Simulation summary

Within PET-OMat-S (machine-learned potential), orthorhombic Pb4Ca2Te2Se3S (space group Pmmm) is found to have an average volume per atom of 30.5 Å^3/atom.

The (11-20) surface of YScCS (space group R3m) (8.9 Å film) was studied in DFT-r2SCAN, where its ⟨dNN⟩ equals 2.335 Å, its film thickness (nucleus to nucleus) equals 7.665 Å and its closest atom–atom distance equals 2.174 Å.